Simulation summary

ωB97X-D3(BJ) predicts that gaseous As(O)H2⁺ (singlet, cation of: dihydridooxoarsenic) has a harm. freq. (mode 1/6, ascending) of 600 cm-1, a harm. freq. (mode 2/6, ascending) of 648 cm-1, a harm. freq. (mode 3/6, ascending) of 942 cm-1, a harm. freq. (mode 4/6, ascending) of 1123 cm-1, a harm. freq. (mode 5/6, ascending) of 2293 cm-1 and a harm. freq. (mode 6/6, ascending) of 2348 cm-1. r²SCAN gives the C<sub>Si</sub>-H<sub>i</sub> associate in beta-Si<sub>3</sub>N<sub>4</sub> in P6<sub>3</sub>/m (charge +1, C1 symmetry, local vibrational mode: the 2nd highest of 5, mainly a stretch of N-C) a mode frequency (harmonic) of 1296 cm-1, a harmonic vibrational frequency of the deuterated defect (H → D) of 1291 cm-1, a harmonic LVM frequency (defect carbon as ¹³C instead of ¹²C) of 1267 cm-1 and a mode wavenumber in the harmonic approximation (one N 1.37 Å from the defect's C labelled as ¹⁵N rather than ¹⁴N) of 1287 cm-1. HSE06 at r²SCAN's lattice gives the B<sub>Si</sub>-Cu<sub>i</sub> associate in alpha-quartz SiO<sub>2</sub> (charge 0, C1 symmetry, local vibrational mode: the highest of 4, mostly of atoms other than the defect's B, in a phonon gap) (remark: its lab check passed, but had no case like this) a mode frequency (harmonic) of 1041 cm-1. r²SCAN+rVV10 predicts that the band of the Mo-O stretch of O bonded to Hf and Mo (the lower in wavenumber of 2 such; one mode per cell) at the reacting site after the step MoO2Cl2 → MoO2Cl* + Cl* on m-HfO<sub>2</sub>(-111) surface without adsorbates (1.3 nm² cell) (remark: such values missed their lab check in r2SCAN+rVV10; the product may have lower forms) has a harmonic normal-mode frequency of 843 cm-1. ωB97X-D3(BJ) gives gaseous SnOBr2⁻ (doublet, anion of: dibromooxotin) a harm. freq. (mode 1/6, ascending) of 68 cm-1, a harm. freq. (mode 2/6, ascending) of 111 cm-1, a harm. freq. (mode 3/6, ascending) of 126 cm-1, a harm. freq. (mode 4/6, ascending) of 210 cm-1, a harm. freq. (mode 5/6, ascending) of 210 cm-1 and a harm. freq. (mode 6/6, ascending) of 631 cm-1. r²SCAN+rVV10 predicts that the band of the Al-O stretch of OH bonded to two Al (mixed with the motion of the slab's own bonds; 3 modes per cell) at the reacting site after the step O-H* + HfI4 → O-HfI3* + HI on hydroxylated α-Al<sub>2</sub>O<sub>3</sub>(0001) surface with 15.3 bridging OH groups per nm² (1.4 nm² cell) (remark: such values missed their lab check in r2SCAN+rVV10; the product may have lower forms; less sure, as it couples to atoms that were held) has a mean harmonic wavenumber weighted by IR intensity of 689 cm-1 and a harmonic wavenumber after deuteration (H → D) of 661 cm-1. rev-vdW-DF2 gives the band of the antisymmetric Si-Cl stretch of Cl bonded to Si (one mode per cell) at the reacting site after the step SiH2Cl2(g) → SiHCl2* + H* (at two bonded surface atoms (bare Si and bare Si)) on otherwise H-passivated (110) surface of Si (1.3 nm² cell) (remark: the product may have lower forms) a harmonic normal-mode frequency of 529 cm-1. r²SCAN gives the C<sub>i</sub>-H<sub>i</sub> associate in 4H-SiC (4H polytype, charge 0, Cs symmetry, local vibrational mode: the 5th highest of 7, mostly of atoms other than the defect's H and C) a mode frequency (harmonic) of 1049 cm-1, a harmonic LVM frequency (defect carbon as ¹³C instead of ¹²C) of 1047 cm-1 and a wavenumber ν̃ in the harmonic approximation (C-13 replacing one C-12 atom 1.40 Å away from the defect's C) of 1021 cm-1. RPBE at r²SCAN's lattice gives the C<sub>i</sub>-H<sub>i</sub> associate in cubic diamond (C) (charge +1, Cs symmetry, local vibrational mode: the 3rd highest of 6 found about its light atoms, a bend or wag of H across its bond to C) a mode frequency (harmonic) of 1786 cm-1. r²SCAN+rVV10 gives the band of the skeletal bend at Ti bonded to two F and four O (mixed with the symmetric Ti-F stretch of F bonded to two Ti; motion of the slab's own bonds; 3 modes per cell) on fluorinated rutile TiO2(110), with 5.2 terminal F and 5.2 bridging F per nm² (1.1 nm² cell) (remark: such values missed their lab check in r2SCAN+rVV10; one of several forms of this termination; less sure, as it couples to atoms that were held) a mean harmonic wavenumber weighted by IR intensity of 546 cm-1. r²SCAN gives the Va<sub>O</sub>-H<sub>i</sub> associate in tetragonal Hf1 O4 Si1 in I4<sub>1</sub>/amd (charge +1, Cs symmetry, local vibrational mode: the highest of 2, mainly a stretch of Si-H) (remark: the H fills the vacancy; rough, as the stretch pulls hard on its neighbours) a mode frequency (harmonic) of 2044 cm-1 and a harmonic vibrational frequency of the deuterated defect (H → D) of 1463 cm-1. ωB97X-D3(BJ) predicts that gaseous GaCl2Br (name: bromodichlorogallium) has a harm. freq. (mode 1/6, ascending) of 103 cm-1, a harm. freq. (mode 2/6, ascending) of 120 cm-1, a harm. freq. (mode 3/6, ascending) of 134 cm-1, a harm. freq. (mode 4/6, ascending) of 309 cm-1, a harm. freq. (mode 5/6, ascending) of 442 cm-1 and a harm. freq. (mode 6/6, ascending) of 479 cm-1. GGA-PBEsol predicts that the band of the bend of NH bonded to three Al (the lower in wavenumber of 2 such; one mode per cell) at the reacting site after the step N-H* + MoO2Cl2 → N-MoO2Cl* + HCl on (10-10) surface of AlN with one NH<sub>2</sub> group bonded to each outermost aluminum and one hydrogen atom to each outermost nitrogen (0.9 nm² cell) (remark: the product may have lower forms) has a harmonic normal-mode frequency of 969 cm-1. rev-vdW-DF2 predicts that the band of the antisymmetric deformation of CH3 bonded to C (2 modes per cell) at the reacting site after the step EtSH → SEt* + H* (EtSH dissociates at a bond to H) on clean Ru(0001) (1.0 nm² cell) (remark: such values missed their lab check in r2SCAN+rVV10; the product may have lower forms) has a mean harmonic wavenumber weighted by IR intensity of 1435 cm-1. RPBE at r²SCAN's lattice predicts that Si on Zn's site in wurtzite ZnO in P63mc (charge +2, C3v symmetry, local vibrational mode: the highest of 3, 2-fold degenerate) (remark: its lab check passed, but had no case like this) has a mode frequency (harmonic) of 828 cm-1.